Calculated properties

According to DFT (r2SCAN), SrScPO in Pmc21 has an εs of 10.9.

According to DFT (r2SCAN), hexagonal Nd₃WO₉B in P6₃, No. 173 has a maximum phonon frequency of 1349 cm-1, a frequency of the uppermost LO branch as q → 0 of 1349 cm-1, an average phonon wavenumber of 401 cm-1, a first-moment Debye temperature of 770 K, a largest gap in the vibrational density of states (VDOS) of 319 cm-1 and a zero-point energy (ZPE) of 74.6 meV/atom.

At the DFT (r2SCAN) level, monoclinic CdCu₂GeSe₃S in Cm, No. 8 shows a maximum longitudinal piezoelectric stress coefficient of 0.19 C/m2, a largest longitudinal piezoelectric charge coefficient of 2.3 pC/N, a max. piezo charge constant d (shear mode) of 4.8 pC/N, a magnitude of the piezoelectric charge constant under hydrostatic pressure of 0.9 pC/N, a maximum g33 over all directions of 19.1 mV m/N and a maximum thickness-mode electromechanical coupling coefficient k_t² of 0.2 %.

According to DFT (r2SCAN), the Sb 3d core level of CaAu4Sb2 in Pnma (reference: antimony, in space group 166) has a core-level binding energy referenced to the Fermi level of 527.95 eV, a core-electron binding energy shift (ΔCEBE) of -0.25 eV, an initial-state contribution to the core-level shift of -0.21 eV and a core-hole screening contribution to the binding energy shift of -0.04 eV.

At the r²SCAN and r²SCAN+rVV10 level, rhombohedral Bi₂GeTe₄ in R-3m, No. 166 shows an εs of 421.0.

According to DFT (r2SCAN), Ca2ZnO3 in Cmc21 has an rms atomic displacement of calcium per Cartesian direction at 0 K of 0.047 angstrom, an rms atomic displacement of zinc per Cartesian direction at 0 K of 0.043 angstrom and an rms atomic displacement of oxygen per Cartesian direction at 0 K of 0.058 angstrom.

At the r²SCAN+U level, orthorhombic Fe₄O₃F₅ in Cmcm, No. 63 shows an average self-force constant of Fe of 243 N/m, an average self-force constant of O of 222 N/m and an average self-force constant of F of 106 N/m.

According to r²SCAN+rVV10, ZnCr2Te4 in Fd-3m (at 300 K) has a median MFP of heat-carrying phonons of 140 nm, a median group velocity of heat-carrying phonons of 2.0 km/s and a κ-weighted median phonon relaxation time of 58 ps.

At the r²SCAN+rVV10 level, InSiSe3 in P-31m (at 600 K) shows a cubic-to-harmonic force ratio in percent at classical thermal displacements of 23, a % of heat-carrying phonon scattering from 4ph processes of 11 and a 100 × κC/(κP + κC) of 10.

At the r²SCAN+U level, triclinic Ca₃Mg₂FeC₆O₁₈ in P-1, No. 2 (calculated at 300 K) shows a κph ∥ a of 4.7 W m⁻¹ K⁻¹, a κL along b of 4.3 W m⁻¹ K⁻¹ and a κL along c of 4.3 W m⁻¹ K⁻¹.

At the DFT (r2SCAN) level, orthorhombic Ta₂Ca₃O₈ in Cmce, No. 64 shows a phonon contribution to the Helmholtz free energy (T = 50 K) of 64 meV/atom, a phonon contribution to the Helmholtz free energy (T = 100 K) of 62 meV/atom, a phonon contribution to the Helmholtz free energy (T = 200 K) of 52 meV/atom, a phonon contribution to the Helmholtz free energy (T = 298 K) of 34 meV/atom, a phonon contribution to the Helmholtz free energy (T = 600 K) of -59 meV/atom and a phonon contribution to the Helmholtz free energy (T = 1000 K) of -237 meV/atom.

According to hybrid DFT (HSE06), holes in cubic holmium arsenide in Fm-3m, No. 225 has an absolute Seebeck coefficient S(T = 300 K) at doping level N = 1e+18 cm⁻³ of -6 μV K⁻¹, an absolute Seebeck coefficient S(T = 300 K) at doping level N = 1e+19 cm⁻³ of -6 μV K⁻¹, an absolute Seebeck coefficient S(T = 300 K) at doping level N = 1e+20 cm⁻³ of -5 μV K⁻¹ and an absolute Seebeck coefficient S(T = 300 K) at doping level N = 1e+21 cm⁻³ of 14 μV K⁻¹.

At the DFT (r2SCAN) level, monoclinic magnesium hydrogen sulfate in P2₁/c, No. 14 shows an average frequency weighted by the Mg partial VDOS of 308 cm-1, an average frequency weighted by the H partial VDOS of 1631 cm-1, an average frequency weighted by the S partial VDOS of 693 cm-1 and an average frequency weighted by the O partial VDOS of 519 cm-1.

At the DFT (r2SCAN) level, orthorhombic Bi₂CaO₅ in Cmcm, No. 63 shows a calculated Eg^SOC of 0.00 eV.

According to DFT (r2SCAN), anticotunnite lithium sulfide has an rms atomic displacement of lithium per Cartesian direction at 298 K of 0.144 angstrom and an rms atomic displacement of sulfur per Cartesian direction at 298 K of 0.101 angstrom.

At the r²SCAN with spin–orbit coupling level, holes in thortveitite-type magnesium pyroarsenate shows an absolute Seebeck coefficient S(T = 300 K) at doping level N = 1e+18 cm⁻³ of 662 μV K⁻¹, an absolute Seebeck coefficient S(T = 300 K) at doping level N = 1e+19 cm⁻³ of 464 μV K⁻¹, an absolute Seebeck coefficient S(T = 300 K) at doping level N = 1e+20 cm⁻³ of 276 μV K⁻¹ and an absolute Seebeck coefficient S(T = 300 K) at doping level N = 1e+21 cm⁻³ of 123 μV K⁻¹.

At the HSE06 with spin–orbit coupling level, holes in tetragonal CdHgMg₂S₄ in I-42m, No. 121 shows a maximum S²σ/τ at room temperature of 15 ×10¹⁰ W/(m K² s), a maximum S²σ/τ at 600 K of 46 ×10¹⁰ W/(m K² s) and a maximum S²σ/τ at 900 K of 69 ×10¹⁰ W/(m K² s).

According to HSE06 with spin–orbit coupling, holes in tetragonal GaAg₂BO₄ in I-4, No. 82 has an absolute Seebeck coefficient S(T = 900 K) at doping level N = 1e+18 cm⁻³ of 874 μV K⁻¹, an absolute Seebeck coefficient S(T = 900 K) at doping level N = 1e+19 cm⁻³ of 675 μV K⁻¹, an absolute Seebeck coefficient S(T = 900 K) at doping level N = 1e+20 cm⁻³ of 477 μV K⁻¹ and an absolute Seebeck coefficient S(T = 900 K) at doping level N = 1e+21 cm⁻³ of 278 μV K⁻¹.

At the DFT (r2SCAN) level, monoclinic BaAsSe₂ in C2, No. 5 shows a n for E ∥ (θ = 5° from z, φ = 0° from x) of 2.408, a nb of 2.448 and a n for E ∥ (θ = 85° from z, φ = 180° from x) of 3.049.

According to DFT (r2SCAN), hexagonal Nb₃Ba₅O₃F₂₀ in P6₃/m, No. 176 has a maximum phonon frequency of 919 cm-1, a frequency of the uppermost LO branch as q → 0 of 917 cm-1, an average phonon wavenumber of 264 cm-1, a first-moment Debye temperature of 507 K, a largest gap in the vibrational density of states (VDOS) of 316 cm-1 and a zero-point energy (ZPE) of 49.1 meV/atom.

At the DFT (r2SCAN) level, monoclinic Ho₃LiGe₂O₈F₂ in C2/c, No. 15 shows a constant-volume specific heat capacity at 298 K of 0.379 J/g·K.

According to r²SCAN with spin–orbit coupling, electrons in Sc2Mo3O12 in Pbcn has a maximum S²σ/τ at room temperature of 8.5 ×10¹⁰ W/(m K² s), a maximum S²σ/τ at 600 K of 13 ×10¹⁰ W/(m K² s) and a maximum S²σ/τ at 900 K of 14 ×10¹⁰ W/(m K² s).

At the DFT (r2SCAN) level, monoclinic Ba₂Ta₆O₂₁Te₂ in C2/m, No. 12 shows a high-frequency dielectric constant ε∞ of 4.41, an ionic contribution to the dielectric constant of 29.7, a refractive index n of 2.10, a refractive index anisotropy (Δn) of 0.124, a sub-bandgap reflectance of 0.126 and an optical polarizability of 57.8 Å³ per formula unit.

At the DFT (r2SCAN) level, tetragonal TbSF in P4/nmm, No. 129 (calculated at 300 K) shows a κph ∥ a of 5.7 W m⁻¹ K⁻¹, a κL along b of 5.7 W m⁻¹ K⁻¹ and a κL along c of 4.6 W m⁻¹ K⁻¹.